{"compound": "Ta3N5", "space_group": "Cmcm", "system": "B on N's site, on the 4c site with 4 Ta neighbours at a mean 2.14 Å", "method": "r²SCAN with HSE06 band edges", "transition level (4+/2+) above Ev [eV]": 1.90, "transition level (4+/2+) below Ec [eV]": 0.37}
{"compound": "β-Si3N4", "space_group": "P6_3/m", "system": "complex of a germanium-for-silicon substitution and a hafnium-for-silicon substitution, net spin 1 μB at charge -1 and 0 μB at charge -2, in a metastable form at charge -1", "method": "DD-r²SCAN", "remark": "it has rearranged away from the named sites; one charge is never the lowest (negative U)", "double acceptor level (−/2−) above Ev [eV]": 3.62, "double acceptor level (−/2−) below Ec [eV]": 3.33}
{"compound": "ZnO", "system": "complex of a silver-for-zinc substitution and a lithium interstitial defect, in its lowest form at each charge", "method": "r2SCAN meta-GGA", "remark": "not checked against measurements", "donor level (+/0) above Ev [eV]": 0.06, "dε(+1/0)/dP, referenced to the VBM [meV/GPa]": -4, "rate of change with pressure of EC − ET for the (+1/0) level [meV/GPa]": 14}
{"compound": "Ge4Se3S", "space_group": "P-1", "system": "silicon-for-selenium substitution, an ordered alloy, on the 2i site with 3 Ge neighbours at a mean 2.57 Å", "method": "HSE06 hybrid DFT", "transition level (2+/0) above Ev [eV]": 0.32, "transition level (2+/0) below Ec [eV]": 1.14}
{"compound": "BiSbTe3", "space_group": "P2/m", "system": "hafnium-for-antimony substitution, an ordered alloy", "method": "r²SCAN+rVV10 with HSE06 band edges + a hydrogenic model with r²SCAN's band mass", "remark": "an unsure finite-size correction; spin-orbit coupling matters here, and is left out; less sure for a partly filled d or f shell; this method missed its lab check", "donor level (+/0) above Ev [eV]": 0.60, "donor level (+/0) below Ec [eV]": 0.00}
{"compound": "α-CaF2", "system": "lanthanum-for-calcium substitution, net spin 1 μB at charge 0 and 0 μB at charge -1, in a metastable form at charge -1", "method": "DD-r²SCAN", "acceptor level (0/−) above Ev [eV]": 12.04, "acceptor level (0/−) below Ec [eV]": 0.72}
{"compound": "AlN", "system": "complex of a sulfur-for-nitrogen substitution and a titanium-for-aluminum substitution, in its lowest form at each charge", "method": "r2SCAN meta-GGA", "remark": "not checked against measurements", "donor level (+/0) above Ev [eV]": 3.47, "dε(+1/0)/dP, referenced to the VBM [meV/GPa]": 7, "rate of change with pressure of EC − ET for the (+1/0) level [meV/GPa]": 35}
{"compound": "ZnSe", "system": "boron-for-selenium substitution", "method": "r²SCAN with HSE06 band edges", "remark": "the host's gap may be too narrow", "transition level (3+/0) above Ev [eV]": 0.63, "transition level (3+/0) below Ec [eV]": 1.79}
{"compound": "zircon-type ZrSiO4", "system": "platinum-for-silicon substitution", "method": "DD-RSH-CAM", "remark": "spin-orbit coupling matters here, and is left out; less sure for a partly filled d or f shell", "double acceptor level (−/2−) above Ev [eV]": 4.84, "double acceptor level (−/2−) below Ec [eV]": 3.16, "triple acceptor level (2−/3−) above Ev [eV]": 5.90, "triple acceptor level (2−/3−) below Ec [eV]": 2.10, "transition level (3−/4−) above Ev [eV]": 6.37, "transition level (3−/4−) below Ec [eV]": 1.63}
{"compound": "α-Al2O3", "space_group": "R-3c", "system": "tantalum-for-aluminum substitution, net spin 1 μB at charge -3 and 0 μB at charge -4, in a metastable form at charge -4", "method": "r2SCAN meta-GGA", "remark": "one charge is never the lowest (negative U); one charge would lose its carrier to a band; this method missed its lab check", "transition level (3−/4−) above Ev [eV]": 7.38, "transition level (3−/4−) below Ec [eV]": -0.23}
{"compound": "S adsorbed on free-standing single-layer InSe", "method": "rev-vdW-DF2", "remark": "the same atoms are lower as another defect; such values missed their lab check", "donor level (+/0) above Ev [eV]": -0.21, "donor level (+/0) below Ec [eV]": 1.67, "absolute (+1/0) transition level (vacuum level = 0) [eV]": -6.37}
{"compound": "zinc-blende ZnS", "space_group": "F-43m", "system": "phosphorus interstitial defect", "method": "DD-RSH-CAM", "remark": "a lower state may be missing; this method missed its lab check", "transition level (3+/+) above Ev [eV]": 0.97, "transition level (3+/+) below Ec [eV]": 3.12, "donor level (+/0) above Ev [eV]": 2.06, "donor level (+/0) below Ec [eV]": 2.04, "acceptor level (0/−) above Ev [eV]": 2.52, "acceptor level (0/−) below Ec [eV]": 1.58}